| Compound | Symmetry | Case | Method | Result | lab value |
|---|---|---|---|---|---|
| K2ThSnS4 | P2/m | cell parameters taken from Rb2ThSnS4 | HISS+SOC | theoretical E_g^dir 2.485 eV | - |
| AgHg2InS4 | I-42m | - | BEEF-vdW | volume 26.9 Å3/atom | - |
| tungsten thiotetrachloride (WSCl4) | P-1 | external pressure of 0.5 GPa | HSE06+D3(BJ) | lowest zone-center optical phonon frequency (negative if imaginary) 48.52 cm^-1 | - |
| Fe3Al2Sn | P-3m1 | - | DFT (PBEsol) | density of states N(E) averaged over approximately E_F ± 0.2 eV 1.012 states/eV per atom; spin polarization around the Fermi energy -53.62 %; largest local spin magnetic moment μ_spin 0.450 μ_B | - |
| Ca2BiI | R-3m | - | DFT (PBEsol) | c13 16.42 GPa; c33 36.57 GPa; c44 14.60 GPa; Hill-averaged Poisson ratio 0.264; speed of sound (longitudinal, polycrystalline) 3.017 km s⁻¹; speed of sound (shear waves, polycrystal) 1.709 km s⁻¹ | - |
| Zn3In2O6 | R3m | -1.5% biaxial strain in the (0001) plane | DFT (PBEsol) | theoretical band gap 0.52 eV | unstrained Zn3In2O6 (lamellar, wurtzite-type ZnO slabs interspersed with InO3 lamella, R-3m): band gap = 2.6 eV |
| rucklidgeite (PbBi2Te4) | R-3m | - | rVV10 | formation enthalpy -0.28 eV/atom | formation enthalpy = -150 kJ/mol |
| MoRhAl | I4mm | - | DFT (r2SCAN) | 300 K lattice-scattering resistivity in the basal plane 26.67 micro-ohm cm; ρ_c (phonon-limited, 300 K) 62.38 micro-ohm cm; electron-phonon coupling parameter 0.508; 300 K electron mean free path 7.869 nm | - |